Relaxed structures from a DFT study of these cases:
- C on O's site with added H near the interface of amorphous HfO2 on amorphous InGa3Zn2O8
- C on O's site near the interface of amorphous HfO2 on amorphous InGa3Zn2O8

They can include metastable forms and reference structures, such as a clean host or a free molecule. Learned potentials proposed many of the starting structures, and made any amorphous part.

A periodic cell (CGa30HHf40In10O159Zn20, charge +7), relaxed in r2SCAN:
261
Lattice="11 0 0 0 11 0 0 0 25.96" pbc="T T T"
Ga 0.92 4.849 0.259
O 0.615 1.353 0.473
Ga 1.898 9.306 0.562
O 4.46 10.913 0.668
O 4.582 5.67 0.778
O 0.674 7.954 0.752
O 3.539 8.415 0.945
Zn 4.904 1.825 0.993
In 9.641 2.421 1.011
O 10.311 5.791 0.964
O 7.729 9.879 1.357
O 1.902 5.602 1.699
O 7.308 5.829 1.719
Zn 7.327 0.767 1.776
Zn 7.22 7.914 1.784
In 9.848 9.83 1.825
O 1.082 10.328 1.898
Ga 1.48 1.328 2.132
O 3.28 1.947 2.121
Zn 5.773 4.578 2.074
Ga 4.637 9.761 2.133
O 6.274 2.648 2.185
Zn 2.832 3.85 2.317
Ga 0.522 6.834 2.285
O 9.232 7.78 2.325
O 9.395 0.85 2.429
O 0.937 3.184 2.483
In 3.511 6.817 2.486
O 9.002 3.639 2.602
Ga 8.997 5.504 2.565
O 5.418 8.088 2.803
O 5.858 0.065 3.058
O 1.685 7.875 3.288
O 4.189 4.808 3.403
O 3.423 10.13 3.48
Zn 7.591 2.836 3.637
O 10.665 5.8 3.585
Zn 4.086 1.006 3.719
Ga 1.527 9.725 3.676
O 1.236 0.782 3.985
Ga 0.455 4.169 3.951
O 10.393 9.683 4.028
O 8.275 6.024 4.337
In 10.168 0.863 4.426
In 9.221 7.928 4.451
Ga 6.874 10.666 4.521
Ga 5.671 7.852 4.637
O 3.745 7.034 4.687
O 8.127 1.056 4.845
O 7.29 8.905 4.758
O 10.558 2.991 5.052
O 1.765 4.918 5.154
Ga 3.622 5.184 5.177
O 3.612 2.006 5.272
O 6.86 3.42 5.333
Ga 7.342 5.158 5.626
O 1.813 9.618 5.588
O 5.973 6.376 5.678
Ga 3.04 8.309 5.796
O 5.987 0.432 5.968
In 1.918 1.074 6.01
Zn 5.088 2.815 6.163
O 4.813 8.807 6.229
Zn 0.922 6.247 6.32
O 10.282 7.668 6.298
O 10.877 0.311 6.497
Ga 7.568 1.491 6.608
Zn 0.133 9.376 6.598
Ga 10.556 3.568 6.776
O 4.207 4.491 6.809
Ga 4.905 10.457 7.051
O 2.306 7.369 7.23
Zn 6.198 7.325 7.315
O 9.079 2.588 7.432
O 10.643 5.256 7.363
O 7.913 5.409 7.436
O 3.228 0.119 7.475
O 0.795 2.386 7.583
Ga 9.313 6.704 7.617
O 8.452 0.161 7.717
O 6.336 2.377 7.722
O 7.853 8.043 7.963
Ga 10.122 1.064 8.061
Ga 7.629 9.753 8.541
O 0.616 9.638 8.605
O 5.859 10.312 8.62
In 7.716 3.666 8.741
Ga 4.359 4.618 8.659
O 4.994 6.72 8.666
Ga 3.238 7.329 8.81
Zn 2.05 2.777 8.871
Ga 2.301 10.392 8.871
Zn 5.557 1.374 9.197
O 3.937 2.842 9.211
O 10.161 7.11 9.283
O 2.913 5.631 9.518
O 3.381 9.035 9.559
O 5.979 4.547 9.717
O 1.845 0.817 9.916
Ga 0.144 8.514 9.941
O 9.998 1.3 9.994
O 9.159 4.193 10.146
O 8.358 10.033 10.276
O 7.129 2.163 10.38
In 6.283 6.476 10.366
Ga 9.614 5.903 10.583
O 4.785 0.498 10.733
O 1.651 3.502 10.683
O 6.182 8.479 10.742
Ga 4.769 9.678 10.705
Ga 8.328 0.842 10.815
Ga 1.774 5.52 10.948
O 1.389 7.486 10.885
O 8.205 6.892 11.119
In 3.26 1.835 11.161
In 10.656 3.054 11.173
Zn 0.651 0.311 11.348
Zn 5.95 3.378 11.4
Ga 7.905 8.696 11.471
O 10.996 5.231 11.606
O 10.902 9.531 11.639
O 4.277 3.196 12.334
O 6.226 5.29 12.293
O 4.408 9.234 12.476
O 8.12 0.631 12.636
Ga 0.876 8.181 12.569
O 2.359 0.607 12.658
O 10.82 1.521 12.726
O 2.33 5.854 12.758
Ga 3.131 4.23 13.286
O 10.536 7.206 13.302
O 7.795 8.81 13.268
C 6.859 5.033 13.368
Zn 9.848 10.809 13.447
H 9.946 2.87 13.531
Zn 5.878 8.733 13.549
O 1.475 3.468 13.562
O 9.72 3.822 13.616
Zn 3.202 10.092 13.584
Hf 0.251 5.296 13.729
O 6.732 3.836 13.885
O 7.636 5.809 13.992
O 2.002 8.482 13.991
Hf 1.603 1.508 14.321
Zn 8.852 7.53 14.392
Hf 7.294 0.734 14.464
O 4.12 5.096 14.605
Hf 3.147 6.979 14.832
O 0.311 10.873 14.87
O 5.001 7.765 14.998
O 5.669 1.785 15.127
O 5.953 10.296 15.148
O 9.885 5.767 15.219
O 8.751 10.668 15.232
O 8.498 2.186 15.342
O 1.48 5.738 15.314
O 3.203 2.436 15.382
Hf 8.548 4.22 15.41
O 2.816 10.803 15.379
Hf 5.095 3.651 15.574
O 0.599 2.225 15.998
O 7.948 7.758 16.164
Hf 9.951 1.013 16.27
Hf 1.243 9.485 16.34
Hf 4.55 0.492 16.391
O 6.811 4.58 16.474
Hf 6.181 8.726 16.512
O 2.657 7.86 16.56
O 10.845 7.885 16.689
Hf 0.131 5.856 16.895
O 9.784 4.189 17.055
Hf 2.183 2.848 17.237
O 4.303 3.736 17.356
O 10.435 10.355 17.398
O 4.711 9.764 17.516
O 5.992 1.161 17.716
O 5.423 7.263 17.757
Hf 9.144 8.555 17.754
O 3.47 1.426 17.932
O 1.597 4.642 17.881
O 7.45 9.696 17.957
O 2.094 10.02 17.981
O 9.443 1.647 18.08
Hf 6.752 5.846 18.075
Hf 3.485 8.142 18.483
O 1.059 1.901 18.659
O 8.338 6.865 18.712
O 10.724 5.793 18.908
Hf 5.235 2.729 18.964
Hf 10.327 3.402 18.956
O 1.599 7.647 19.173
Hf 6.577 0.057 19.436
Hf 10.148 0.188 19.391
O 5.945 4.723 19.379
Hf 2.732 0.372 19.537
O 3.666 6.302 19.526
O 10.084 8.901 19.5
O 8.742 4.316 19.82
O 6.977 2.122 19.888
Hf 1.677 5.685 19.891
O 4.723 0.928 20.097
O 3.499 9.456 20.08
O 0.88 10.771 20.349
O 8.402 10.849 20.307
O 9.978 1.955 20.546
O 4.114 3.375 20.486
O 0.656 3.939 20.454
Hf 9.435 6.188 20.484
Hf 0.833 8.745 20.722
O 6.226 9.696 20.984
O 2.427 1.582 21.217
Hf 4.612 5.271 21.186
O 0.282 6.76 21.306
Hf 7.749 3.266 21.407
O 8.211 7.522 21.378
Hf 0.622 2.239 21.659
O 2.58 5.581 21.718
O 6.559 4.839 21.887
Hf 4.446 9.014 21.936
Hf 8.158 9.501 21.899
O 5.293 7.107 21.971
O 10.3 9.429 22.02
Hf 4.256 2.003 22.135
O 2.341 8.389 22.123
O 9.021 5.169 22.227
O 6.28 2.161 22.523
O 4.253 10.932 22.561
O 4.216 3.987 22.927
Hf 7.197 6.539 22.915
O 8.745 2.689 23.082
O 0.553 3.435 23.233
Hf 1.703 6.717 23.155
O 0.47 0.899 23.323
O 7.226 8.57 23.498
O 8.704 10.654 23.547
Hf 10.707 10.121 23.848
Hf 9.691 4.314 23.983
O 0.387 8.17 23.991
O 3.247 1.712 24.093
O 4.332 8.866 24.061
Hf 7.153 2.095 24.44
O 3.186 6.31 24.424
O 0.376 5.745 24.526
O 5.878 5.871 24.491
O 8.658 6.294 24.523
O 6.12 0.234 24.631
Hf 3.978 10.818 24.602
Hf 1.332 2.153 24.759
Hf 4.199 4.417 24.846
O 1.969 10.301 24.996
Hf 7.524 9.892 25.189
O 8.159 3.758 25.271
O 5.497 2.948 25.405
Hf 10.239 7.3 25.412
Hf 4.719 7.403 25.408
O 10.762 3.475 25.59
O 2.41 3.785 25.634
O 9.64 9.327 25.552
Zn 7.315 5.404 25.816
O 8.208 1.113 25.914
O 6.425 8.249 25.941

A periodic cell (CGa30HHf40In10O159Zn20, charge +5), relaxed in r2SCAN:
261
Lattice="11 0 0 0 11 0 0 0 25.96" pbc="T T T"
Ga 0.902 4.911 0.203
O 0.635 1.408 0.51
Ga 1.869 9.36 0.58
O 4.442 10.948 0.647
O 4.573 5.722 0.71
O 0.673 7.978 0.72
O 10.284 5.842 0.934
O 3.521 8.463 0.913
Zn 4.874 1.864 0.96
In 9.707 2.43 1.073
O 7.721 9.928 1.347
O 1.873 5.602 1.67
O 7.302 5.878 1.678
Zn 7.319 0.831 1.759
Zn 7.195 7.952 1.804
In 9.822 9.865 1.895
O 1.033 10.347 1.945
Zn 5.797 4.594 2.031
O 3.255 1.98 2.103
O 6.266 2.644 2.137
Ga 4.612 9.779 2.114
Ga 1.467 1.336 2.204
Zn 2.764 3.867 2.324
Ga 0.49 6.849 2.276
O 9.238 7.835 2.342
O 9.378 0.879 2.499
In 3.49 6.831 2.456
O 0.891 3.169 2.584
O 8.932 3.659 2.563
Ga 8.985 5.515 2.555
O 5.353 8.086 2.813
O 5.85 0.077 3.023
O 1.704 7.897 3.195
O 4.219 4.828 3.291
O 3.405 10.194 3.445
Zn 7.557 2.863 3.647
O 10.659 5.787 3.571
Zn 4.132 1.047 3.683
Ga 1.564 9.716 3.725
O 1.236 0.763 4.064
Ga 0.467 4.198 4.074
O 10.332 9.708 4.127
O 8.203 6.071 4.253
In 10.143 0.888 4.524
In 9.14 7.941 4.493
Ga 6.82 10.636 4.501
O 3.683 6.968 4.705
Ga 5.569 7.835 4.676
O 7.183 8.869 4.717
O 8.068 1.008 4.944
O 10.441 3.015 5.078
Ga 3.748 5.091 5.097
O 3.721 2.06 5.213
O 6.696 3.583 5.164
O 1.912 4.733 5.17
Ga 7.361 5.209 5.606
O 1.739 9.412 5.593
O 5.919 6.345 5.718
Ga 2.854 8.051 5.95
O 5.92 0.242 5.998
In 1.994 1.242 6.018
Zn 5.155 2.842 6.175
O 4.648 8.691 6.31
O 9.884 7.851 6.437
Zn 0.018 9.41 6.489
O 10.91 0.428 6.582
Ga 7.511 1.115 6.758
Ga 10.577 3.327 6.87
O 4.133 4.501 6.868
Zn 1.797 5.212 7.138
Ga 4.779 10.362 7.104
O 1.279 2.722 7.348
O 8.232 5.194 7.265
O 3.106 0.058 7.412
O 10.884 5.036 7.432
O 2.23 7.173 7.432
Zn 5.634 7.239 7.384
Ga 9.65 6.415 7.524
O 6.385 2.295 7.616
O 9.213 2.301 7.624
O 8.377 10.771 7.754
Ga 9.996 0.621 8.267
O 7.279 7.686 8.278
In 7.803 3.561 8.642
O 0.343 9.816 8.566
O 5.755 10.359 8.667
Ga 4.42 4.567 8.771
Ga 7.403 9.448 8.751
Ga 2.157 10.356 8.83
Zn 2.038 2.748 9.041
O 4.652 6.638 8.972
O 2.6 5.141 9.225
Ga 2.889 7.254 9.18
Zn 5.573 1.383 9.293
O 4.039 2.768 9.347
O 10.184 6.995 9.266
O 6.186 4.623 9.52
O 3.312 9.103 9.529
Ga 10.434 8.768 9.802
O 1.902 0.8 9.9
O 7.263 1.978 10.111
In 6.496 6.629 10.073
O 8.749 9.482 10.08
O 10.007 1.093 10.168
O 8.963 4.091 10.408
Ga 9.581 5.844 10.626
O 1.792 7.127 10.718
O 6.325 8.681 10.694
Ga 4.733 9.666 10.716
O 1.635 3.24 10.93
O 4.912 0.467 10.958
Ga 1.833 5.196 10.951
Ga 8.348 0.885 11.108
In 3.348 1.776 11.222
O 8.244 6.879 11.242
Zn 0.639 0.277 11.262
O 0.203 9.382 11.415
Zn 7.181 3.5 11.51
O 0.024 5.143 11.52
In 10.533 3.007 11.706
Ga 7.928 8.743 11.714
Ga 1.132 8.005 12.242
O 5.838 5.949 12.337
O 4.314 8.948 12.382
O 8.238 10.526 12.392
O 7.84 1.975 12.63
O 2.465 0.55 12.716
O 4.194 3.114 12.681
C 6.509 4.942 12.71
O 10.825 1.222 12.821
O 2.267 5.619 12.822
O 10.659 7.242 13.072
Zn 5.622 7.829 13.234
H 4.708 2.551 13.295
O 9.623 4.048 13.51
O 7.481 8.261 13.461
Zn 9.894 10.532 13.477
Hf 0.145 5.402 13.642
Zn 3.311 9.984 13.581
O 1.21 3.338 13.658
Ga 2.89 4.041 13.665
O 2.035 8.39 13.825
O 6.768 4.818 14.005
Hf 7.27 0.887 14.223
Hf 1.477 1.329 14.297
Zn 8.701 7.474 14.584
O 3.972 5.116 14.748
O 5.65 2.088 14.878
Hf 3.018 6.981 14.851
O 0.23 10.727 14.937
O 4.85 7.807 15.039
O 5.831 10.552 15.082
O 8.647 10.732 15.088
O 9.713 5.973 15.183
O 3.083 2.39 15.319
Hf 8.61 4.212 15.25
O 1.351 5.74 15.311
O 8.373 2.231 15.387
O 2.76 10.753 15.378
Hf 5.298 3.933 15.581
O 0.542 2.067 16.049
Hf 4.497 0.705 16.236
Hf 9.82 1.012 16.241
Hf 6.061 8.925 16.347
O 7.743 7.689 16.368
Hf 1.171 9.523 16.396
O 6.944 4.707 16.503
O 2.51 7.89 16.573
O 10.694 7.964 16.688
O 9.878 4.219 16.911
Hf 0.058 5.934 16.865
Hf 2.105 2.867 17.169
O 4.319 3.777 17.25
O 4.617 9.905 17.391
O 10.318 10.412 17.422
O 5.93 1.296 17.621
O 5.351 7.469 17.744
Hf 9.039 8.647 17.803
O 3.405 1.512 17.892
O 1.542 4.666 17.865
O 7.382 9.844 17.885
Hf 6.742 6.093 17.995
O 2.011 10.093 18.031
O 9.412 1.731 18.06
Hf 3.459 8.261 18.44
O 1.021 1.967 18.689
O 8.298 6.985 18.831
Hf 5.236 2.861 18.894
Hf 10.337 3.48 18.902
O 10.689 5.857 18.877
O 1.567 7.725 19.168
O 5.917 4.878 19.256
Hf 6.547 0.165 19.369
Hf 10.129 0.289 19.385
Hf 2.709 0.474 19.512
O 3.635 6.387 19.475
O 10.052 8.992 19.511
O 6.963 2.22 19.828
O 8.754 4.371 19.786
Hf 1.663 5.761 19.849
O 4.71 1.023 20.04
O 3.502 9.551 20.052
O 8.368 10.937 20.275
O 4.127 3.463 20.44
O 0.627 4.023 20.448
O 0.855 10.871 20.375
O 9.942 2.051 20.537
Hf 9.43 6.231 20.489
Hf 0.803 8.832 20.7
O 6.213 9.776 20.926
Hf 4.617 5.362 21.106
O 2.428 1.679 21.205
O 0.27 6.83 21.29
Hf 7.775 3.316 21.371
O 8.245 7.591 21.413
Hf 0.608 2.31 21.638
O 2.58 5.657 21.671
O 6.566 4.913 21.799
O 5.288 7.186 21.92
Hf 4.443 9.098 21.897
Hf 8.13 9.577 21.875
O 10.272 9.505 22.012
Hf 4.265 2.087 22.1
O 2.331 8.466 22.09
O 9.011 5.195 22.211
O 4.267 0.011 22.538
O 6.294 2.225 22.493
O 4.225 4.059 22.885
Hf 7.173 6.601 22.885
O 8.761 2.721 23.059
Hf 1.693 6.788 23.111
O 0.55 3.478 23.229
O 0.454 0.952 23.314
O 7.171 8.649 23.468
O 8.672 10.717 23.534
Hf 10.678 10.181 23.837
Hf 9.675 4.359 23.968
O 0.381 8.238 23.966
O 4.309 8.933 24.029
O 3.233 1.768 24.068
Hf 7.166 2.151 24.424
O 5.858 5.942 24.439
O 3.167 6.372 24.384
O 0.357 5.8 24.486
O 8.644 6.381 24.483
O 6.115 0.293 24.64
Hf 3.966 10.878 24.585
Hf 1.324 2.185 24.759
Hf 4.188 4.471 24.813
O 1.955 10.377 25.017
O 8.096 3.857 25.181
Hf 7.508 9.934 25.182
O 5.474 2.995 25.371
Hf 10.23 7.363 25.389
Hf 4.694 7.462 25.378
O 9.618 9.375 25.534
O 10.735 3.513 25.586
O 2.388 3.841 25.581
Zn 7.297 5.503 25.775
O 8.235 1.197 25.912
O 6.407 8.295 25.939

A periodic cell (CGa30HHf40In10O159Zn20, charge +7), relaxed in r2SCAN:
261
Lattice="11 0 0 0 11 0 0 0 25.96" pbc="T T T"
Ga 0.896 4.892 0.202
O 0.586 1.407 0.524
Ga 1.851 9.352 0.583
O 4.578 5.716 0.736
O 4.426 10.96 0.654
O 0.558 8.053 0.812
O 3.507 8.456 0.896
Zn 4.833 1.875 0.956
In 9.649 2.418 1.044
O 10.287 5.853 0.971
O 7.626 9.929 1.344
O 1.893 5.608 1.647
O 7.284 5.852 1.681
Zn 7.257 0.81 1.754
Zn 7.167 7.928 1.772
In 9.83 9.835 1.849
O 1.067 10.377 1.944
Zn 5.775 4.579 2.05
O 3.238 1.99 2.121
O 6.277 2.615 2.146
Ga 4.589 9.781 2.104
Ga 1.439 1.345 2.205
Ga 0.553 6.821 2.286
O 9.05 7.844 2.329
Zn 2.743 3.876 2.353
In 3.525 6.827 2.449
O 9.315 0.845 2.473
O 0.892 3.198 2.609
O 8.92 3.666 2.552
Ga 8.987 5.534 2.563
O 5.359 8.102 2.797
O 5.84 0.093 3.026
O 1.746 7.903 3.187
O 4.204 4.811 3.309
O 3.411 10.192 3.465
O 10.659 5.823 3.58
Zn 4.099 1.043 3.704
Zn 7.596 2.843 3.683
Ga 1.532 9.721 3.715
O 10.332 9.669 4.02
O 1.199 0.773 4.061
Ga 0.437 4.211 4.115
O 8.217 6.041 4.278
In 10.111 0.85 4.513
In 9.102 7.949 4.497
Ga 6.797 10.663 4.531
O 3.684 6.983 4.696
Ga 5.564 7.861 4.672
O 7.167 8.9 4.72
O 8.046 1.038 4.937
O 10.368 3.015 5.053
O 6.667 3.583 5.147
Ga 3.719 5.119 5.114
O 3.67 2.045 5.229
O 1.881 4.769 5.196
Ga 7.334 5.203 5.634
O 1.702 9.438 5.577
O 5.925 6.378 5.703
Ga 2.848 8.095 5.916
O 5.899 0.291 6.011
In 1.925 1.229 6.029
Zn 5.115 2.858 6.149
O 4.637 8.72 6.285
O 9.84 7.868 6.429
O 10.826 0.386 6.568
Zn 0.024 9.372 6.565
Ga 7.516 1.184 6.774
O 4.17 4.528 6.837
Ga 10.46 3.346 6.855
Zn 1.68 5.353 7.131
Ga 4.75 10.381 7.087
O 1.138 2.68 7.325
O 10.793 5.072 7.329
O 8.144 5.187 7.314
O 3.076 0.073 7.412
O 2.203 7.269 7.42
Zn 5.626 7.254 7.372
Ga 9.541 6.438 7.521
O 6.329 2.344 7.61
O 9.101 2.302 7.607
O 8.306 10.791 7.775
Ga 9.932 0.633 8.267
O 7.263 7.711 8.266
O 0.355 9.81 8.573
Ga 4.37 4.604 8.74
O 5.685 10.384 8.684
In 7.719 3.565 8.79
Ga 7.379 9.463 8.799
Ga 2.138 10.397 8.852
Zn 1.964 2.828 8.966
O 4.618 6.701 8.962
Zn 5.437 1.4 9.132
O 2.544 5.188 9.144
O 3.951 2.78 9.245
O 10.188 7.001 9.22
Ga 2.878 7.349 9.167
O 6.083 4.652 9.564
O 3.311 9.181 9.58
Ga 10.473 8.749 9.811
O 1.798 0.846 9.881
O 7.129 1.883 10.103
In 6.462 6.663 10.067
O 8.792 9.473 10.067
O 9.937 1.118 10.16
O 9.126 4.088 10.249
Ga 9.576 5.844 10.558
O 1.705 7.209 10.642
O 6.38 8.773 10.642
Ga 4.79 9.779 10.673
O 1.533 3.323 10.835
O 4.862 0.633 10.921
Ga 1.754 5.279 10.863
Ga 8.316 0.929 11.142
In 3.162 1.84 11.199
O 8.236 6.868 11.192
Zn 0.564 0.289 11.275
O 0.174 9.385 11.455
In 10.478 3.054 11.63
O 10.996 5.238 11.551
Zn 5.967 2.441 11.688
Ga 7.995 8.76 11.692
H 7.289 4.624 12.034
O 4.323 3.203 12.329
Ga 1.124 8.005 12.267
O 5.864 6.029 12.373
O 4.462 9.134 12.383
O 8.293 10.555 12.407
O 2.426 0.539 12.686
O 7.539 1.935 12.654
O 2.289 5.714 12.709
O 10.816 1.306 12.811
C 6.657 5.147 12.768
O 10.698 7.266 13.205
Ga 3.1 4.138 13.314
Zn 5.703 8.016 13.291
O 7.588 8.237 13.425
O 9.703 3.994 13.526
Zn 9.964 10.57 13.483
O 1.453 3.369 13.605
Zn 3.317 10.01 13.573
Hf 0.21 5.363 13.655
O 2.145 8.371 13.774
O 6.804 4.789 13.99
Hf 7.296 0.8 14.313
Hf 1.588 1.403 14.31
O 4.014 5.078 14.632
Zn 8.891 7.524 14.552
Hf 3.072 6.95 14.841
O 0.317 10.772 14.934
O 5.754 2.005 15.028
O 4.906 7.774 15.041
O 5.881 10.476 15.123
O 8.736 10.666 15.12
O 9.76 5.91 15.187
Hf 8.649 4.165 15.272
O 1.405 5.736 15.313
O 8.477 2.177 15.359
O 3.216 2.297 15.399
O 2.825 10.71 15.377
Hf 5.242 3.843 15.561
O 0.605 2.127 16.025
Hf 9.915 0.987 16.23
Hf 4.534 0.661 16.265
O 7.809 7.671 16.333
Hf 6.11 8.863 16.397
Hf 1.221 9.512 16.386
O 6.936 4.622 16.471
O 2.564 7.879 16.563
O 10.74 7.941 16.662
O 9.887 4.201 16.94
Hf 0.093 5.912 16.857
Hf 2.171 2.868 17.183
O 4.323 3.799 17.272
O 10.378 10.381 17.429
O 4.674 9.857 17.466
O 5.964 1.25 17.672
O 5.382 7.393 17.739
Hf 9.076 8.606 17.785
O 3.464 1.509 17.933
O 1.567 4.658 17.88
O 7.424 9.797 17.908
Hf 6.77 6.01 17.973
O 2.061 10.078 18.023
O 9.464 1.704 18.051
Hf 3.494 8.241 18.433
O 1.07 1.961 18.689
O 8.313 6.938 18.807
Hf 5.243 2.823 18.898
Hf 10.366 3.45 18.896
O 10.713 5.85 18.879
O 1.595 7.702 19.166
O 5.941 4.836 19.27
Hf 6.546 0.123 19.375
Hf 10.126 0.256 19.382
Hf 2.715 0.456 19.516
O 3.66 6.367 19.491
O 10.059 8.946 19.524
O 8.778 4.346 19.795
Hf 1.675 5.735 19.845
O 6.966 2.185 19.857
O 4.715 0.994 20.081
O 3.484 9.518 20.077
O 8.371 10.907 20.285
O 4.127 3.439 20.441
O 0.855 10.845 20.361
O 9.952 2.024 20.537
O 0.639 4.006 20.462
Hf 9.441 6.214 20.472
Hf 0.825 8.812 20.685
O 6.215 9.736 20.945
Hf 4.63 5.337 21.097
O 2.417 1.65 21.221
O 0.283 6.811 21.301
Hf 7.786 3.296 21.357
O 8.238 7.563 21.411
Hf 0.606 2.299 21.639
O 2.599 5.643 21.679
O 6.57 4.881 21.812
O 5.294 7.157 21.945
Hf 4.443 9.072 21.895
Hf 8.142 9.546 21.856
O 10.285 9.478 22.027
Hf 4.255 2.055 22.083
O 2.321 8.445 22.123
O 9.015 5.19 22.221
O 6.281 2.211 22.512
O 4.247 10.983 22.548
O 4.217 4.03 22.887
Hf 7.175 6.566 22.872
O 8.742 2.706 23.072
Hf 1.675 6.771 23.101
O 0.536 3.465 23.246
O 0.438 0.94 23.325
O 7.18 8.623 23.481
O 8.662 10.706 23.53
Hf 10.675 10.165 23.838
Hf 9.669 4.335 23.966
O 0.378 8.222 24.015
O 4.316 8.915 24.042
O 3.218 1.754 24.084
Hf 7.127 2.132 24.406
O 3.155 6.347 24.402
O 0.347 5.793 24.513
O 5.85 5.912 24.452
O 8.627 6.34 24.512
O 6.089 0.28 24.629
Hf 3.938 10.861 24.578
Hf 1.306 2.168 24.764
Hf 4.164 4.448 24.801
O 1.929 10.368 25.021
Hf 7.486 9.916 25.125
O 8.111 3.793 25.232
O 5.466 2.988 25.388
Hf 10.203 7.34 25.399
Hf 4.677 7.43 25.358
O 10.724 3.51 25.603
O 2.379 3.817 25.598
O 9.574 9.371 25.554
Zn 7.276 5.441 25.774
O 8.167 1.139 25.949
O 6.425 8.261 25.949
